Computed values

double perovskite Ca2InOsO6
functional: r2SCAN
Ca-site Vzz: -2.58 ×10²¹ V/m²
electric field gradient asymmetry η at the calcium nucleus: 0.36
unsigned quadrupole coupling constant (QCC) of Ca: 2.55 MHz
highest Ca NQR frequency: 0.539 MHz
In-site Vzz: -2.46 ×10²¹ V/m²
electric field gradient asymmetry η at the indium nucleus: 0.54

Y3FeNi8 in R-3m
functional: r2SCAN
enthalpy of formation: -0.28 eV per atom

NbNiAu in P-6m2
functional: r2SCAN
total DOS at the Fermi energy calculated with SOC: 0.74 per eV per atom

RbBaVSe4 in P21/m
functional: r2SCAN+rVV10
energy above the ground-state hull: 0.0 meV per atom
cohesive energy: 4.16 eV per atom
ρ_calc: 4.49 g/cc

ScPd9Zn2 in P4/mmm
functional: r2SCAN
unscreened Drude plasma energy: 4.48 eV
lowest bare plasma energy over all polarisations: 3.87 eV
solar-weighted absorptance of an optically thick sample: 36 %
T_vis of a 10 nm film: 16 %
hyperbolic spectral bandwidth Δ(ħω): 0.00 eV
average interband ε₂ between 800 and 2500 nm: 36

Mg4Pt4Si3 in C2/c
functional: r2SCAN
bandgap calculated with spin–orbit coupling (SOC): 0.00 eV

CaIrIn6 in P4/mmm
functional: r2SCAN
minimum Ir–In interatomic distance: 2.75 Å
minimum In–In interatomic distance: 2.76 Å
minimum Ca–In interatomic distance: 3.50 Å

TaNb6Pt in Pm-3
functional: r2SCAN
C11: 316 GPa
C12: 140 GPa
C44: 64.9 GPa

Ba2GeTe4 in Ama2
functional: r2SCAN+rVV10
energy separation between the two highest valence bands: 0.00 eV

PbZnF6 in R-3
functional: r2SCAN
C15: -2.6 GPa

Hg3O2F2 in P21/c
functional: r2SCAN
number of electrons in occupied 5d states per Hg atom: 9.8
occupied Hg 5d band centre relative to the VBM: -4.76 eV
number of electrons in occupied 2p states per O atom: 5.1
occupied O 2p band centre relative to the VBM: -2.75 eV
number of electrons in occupied 2p states per F atom: 5.7
occupied F 2p band centre relative to the VBM: -2.33 eV

Y8Mg2In in C2/m
functional: r2SCAN
PDOS(EF) of yttrium 4d orbitals per eV per atom of Y: 0.95
PDOS(EF) of indium 5s orbitals per eV per atom of In: 0.018
PDOS(EF) of indium 5p orbitals per eV per atom of In: 0.41

L10 VIr in P4/mmm
functional: r2SCAN + spin-orbit coupling
μ_orb of V (spins ∥ [1 −1 0]): 0.007 μ_B
orbital moment per V atom (M ∥ c): 0.022 μ_B

Nd2NiMnO6 double perovskite
functional: r2SCAN+U
me*: 1.60 m0

La2PdPtSn4 in Pm
functional: r2SCAN
number of electrons in occupied 5d states per Pt atom: 9.0
EF-referenced center of mass of the occupied Pt 5d partial DOS: -3.71 eV
number of electrons in occupied 5s states per Sn atom: 1.4
EF-referenced center of mass of the occupied Sn 5s partial DOS: -7.72 eV
number of electrons in occupied 5p states per Sn atom: 2.7
EF-referenced center of mass of the occupied Sn 5p partial DOS: -2.94 eV

MgPd5Au2 in I4/mmm
functional: r2SCAN
CIELAB lightness: 81
CIELAB a*: 2
CIELAB b* (+ yellow, − blue): 7
metric chroma C*ab: 7

ScCu5Au6 in Cmmm
functional: r2SCAN
450 nm reflectance: 58 %
550 nm reflectance: 56 %
633 nm reflectance: 61 %
650 nm reflectance: 62 %

Sr2MgAu3Zn4 in P-4m2
functional: r2SCAN
ħω_p: 5.10 eV
root-mean-square Fermi velocity: 6.59 ×10⁵ m/s
resistivity–mean free path product (ρλ): 13.5 ×10⁻¹⁶ Ω m²
minimum plasma frequency: 3.56 eV
maximum Drude plasma frequency: 5.72 eV
ρ × λ (best axis): 10.7 ×10⁻¹⁶ Ω m²

Ba3Fe2AlO9 in P-3m1
functional: r2SCAN+U
enthalpy of formation: -2.37 eV per atom

Mg3NiPd12 in P4/mmm
functional: r2SCAN
magnetic polarization J: 0.11 T
electron spin polarisation at εF: -24 %

Rb3HoAc2Te6 in C2/m
functional: r2SCAN+rVV10 shifted to the HSE06 gap
index of refraction at 589 nm for light polarized perpendicular to the ab-plane: 2.45
index of refraction along b at a wavelength of 589 nm: 2.65
n (E ∥ a, λ = 589 nm): 2.65

Ni3Te4 in R-3m
functional: r2SCAN+rVV10
calculated bandgap: 0.00 eV

BaSrCdBiSb in Cmc21
functional: r2SCAN+rVV10
average partial charge on barium by Bader partitioning: 1.26 e
average partial charge on strontium by Bader partitioning: 1.42 e
average partial charge on cadmium by Bader partitioning: 0.10 e
average partial charge on bismuth by Bader partitioning: -1.36 e
average partial charge on antimony by Bader partitioning: -1.42 e

La2PtAg in P4/mmm
functional: r2SCAN
450 nm reflectance: 46 %
550 nm reflectance: 55 %
633 nm reflectance: 46 %
650 nm reflectance: 45 %

Rb2TaBr4F2 in C2/m
functional: r2SCAN+rVV10
energy separation to the next valence band of the same spin: 2.07 eV

C2H6CsF2Ga in C2/c
functional: r2SCAN+rVV10
shear modulus G: 5.2 GPa
tensile modulus: 13.5 GPa
Poisson ratio: 0.30
ρ_calc: 2.88 g/cc
bulk modulus: 10.5 GPa
universal anisotropy factor AU: 1.9

LaPt2Cu3 in Cmmm
functional: r2SCAN
resistivity × MFP, worst axis: 27.8 ×10⁻¹⁶ Ω m²

Hf2PtAl3 in R-3m
functional: r2SCAN
minimum Pt–Al interatomic distance: 2.59 Å
minimum Hf–Al interatomic distance: 3.02 Å

HfZrNb14 in Cmmm
functional: r2SCAN
enthalpy of formation: 0.04 eV per atom

VO(H2PO4)2 in P4/ncc
functional: HSE06
calculated Eg (direct): 4.14 eV

Sc3Al in P63/mmc
functional: r2SCAN
magnetic polarization J: 0.22 T
electron spin polarisation at εF: 51 %

Ce2EuS2F4 in I4/mmm
functional: r2SCAN
number of electrons in occupied 5d states per Ce atom: 1.2
EF-referenced center of mass of the occupied Ce 5d partial DOS: -4.86 eV
number of electrons in occupied 4f states per Ce atom: 1.2
EF-referenced center of mass of the occupied Ce 4f partial DOS: -1.01 eV
number of electrons in occupied 5d states per Eu atom: 0.7
EF-referenced center of mass of the occupied Eu 5d partial DOS: -7.92 eV